* triclinic Na3CuNb2Sb2O12 (P-1): DFT (r2SCAN) average volume per atom 12.8 Å³/atom
* CsCuHfSe3 (Cmcm): DFT (r2SCAN) average volume per atom 26.8 Å³/atom
* Zn2InGaAl2Sn2N8 (Pc): r²SCAN+rVV10 average volume per atom 12.5 Å³/atom
* tetragonal CsTi10Ge10Sb10 (I4/mmm): r²SCAN+rVV10 average volume per atom 19.8 Å³/atom